First-principles data

Within r2SCAN + T-matrix and Boltzmann transport, the point defect $\mathrm{Cd_{Si}}$ in 3C-SiC (defect density 1e20 cm-3, +1 charge state, 3 unpaired spins, electron-phonon scattering not included) (remark: this method missed its lab check on dopants that give free carriers; the defect's scattering is probably a little low; leaves out scattering by the defect's spin or reorientation; may not be converged in the phonon mesh) is found to have a κ$_{L}$ at 200 K of 250 W/(m K), a κ$_{L}$ at 400 K of 161 W/(m K) and a κ$_{L}$ at 600 K of 119 W/(m K).
Within HSE06 (partly with r2SCAN force constants) + T-matrix and Boltzmann transport, the point defect $\mathrm{P_{O}}$ in monoclinic Ga$_{2}$O$_{3}$ (O site (CN = 3, 2 tetrahedral Ga neighbors), Q = -1, P off-site after relaxation, w/o free-carrier scattering, defect conc. 1E20/cm3, directional avg.) (remark: the same calculation in r2SCAN missed its lab check on dopants that give free carriers; the defect's scattering is probably a little low) is found to have a κ$_{L}$ at 200 K of 19.0 W/(m K), a κ$_{L}$ at 400 K of 9.76 W/(m K) and a κ$_{L}$ at 600 K of 6.73 W/(m K).
Au on In's site in ZnInGaO4 (space group R3m) (ordered model, charge +2, no free-carrier scattering, 1e20 defects/cm³, averaged over directions) was studied in HSE06 (partly with r2SCAN force constants) + T-matrix and Boltzmann transport (remark: the same calculation in r2SCAN missed its lab check on dopants that give free carriers; the defect's scattering is probably a little low; the change in the bonds probably reaches beyond the atoms calculated; the real, disordered material conducts heat much less well), where its κ$_{L}$ at 200 K equals 34.1 W/(m K), its κ$_{L}$ at 400 K equals 15.5 W/(m K) and its κ$_{L}$ at 600 K equals 10.1 W/(m K).
The point defect $\mathrm{H_{i}}$ in B3 AlP (defect charge +1, concentration 1e20 cm⁻³, carrier-phonon scattering not included) was studied in PBEsol (partly with r2SCAN force constants) + T-matrix and Boltzmann transport (remark: the same calculation in r2SCAN missed its lab check on dopants that give free carriers; the defect's scattering is probably a little low; rough, as an atom is too loosely held to be harmonic; rough, as it relaxed to another structure than r2SCAN's; that move may be an artifact of one k-point), where its κ$_{L}$ at 200 K equals 48.2 W/(m K), its κ$_{L}$ at 400 K equals 28.1 W/(m K) and its κ$_{L}$ at 600 K equals 20.0 W/(m K).